crystal; space group; system; theory; remark; result
ordered Ge0.75Si0.25; P-6m2; substitutional In on the Ge site (In_Ge) (site 2 of 3), with 16.7% indium; r2SCAN meta-GGA; -; "a-axis length 3.963 angstrom; unit cell dimension c 13.67 angstrom; ⟨dNN⟩ (dopant site, 4-fold coordination) 2.637 angstrom; volumetric strain based on volume per atom 5.424 %"
C15 ZrW2; -; substitutional Nb on the W site (Nb_W), 1 in every 16 substituted; r2SCAN+rVV10; -; D(E) averaged from about 0.4 eV below to about 0.4 eV above EF 0.487 states/eV per atom
full-Heusler Ni2MnSn(110) surface; -; film thickness 6.4 Å; DFT (PBE); -; work function φ 4.5 eV
aluminum indium oxide AlInO3; P6_3/mmc; (10-10) slab, film thickness 8.5 Å; r2SCAN meta-GGA; -; γ_surf 1.1 J m-2
scandium gallium aluminum nitride ScGaAlN3; P3m1; (11-20) slab, film thickness 4.8 Å; DFT (PBE); doubtful: it includes the strain energy of another functional's geometry; γ_surf 1.6 J m-2
indium gallium aluminum nitride In3Ga2AlN6; Cm; substitutional C on the N site (C_N) (next to 3 Ga and 1 In), 1 in every 18 substituted; DFT (PBE); -; energy of substitution 3.1 eV
Pt2Ag2MgPb; Imm2; -; EAM (force field); doubtful: it relaxed to a cell whose proportions differ from the given one's by over 8%; volume 19 Å3/atom
sodium lithium niobium oxide NaLiNb2O6; R3; -; HSE06@PBE; -; calculated energy band gap 5.1 eV
Sr2CaF6; P-3m1; -; GLLB-SC; -; CBM effective mass 0.58 m₀
Li4PCl(11-20) surface; R-3m; film thickness 4.2 Å; MACE-MPA-0+D3(BJ) (machine-learned potential); -; γ_surf 0.7 J m-2
indium gallium aluminum antimonide In3GaAl2Sb6; P3m1; neutral In vacancy (V_In) (site 1 of 3), periodic cell with 36 atoms; r2SCAN meta-GGA; -; "mean radial displacement of the defect's first coordination shell (positive outward) -0.430 angstrom; maximum atomic displacement in the host lattice 0.455 angstrom"
Na3Cl2Br; P-6m2; (11-20) surface, 6.0 Å film; PBEsol+D3; -; ionization potential (IP) 5.9 eV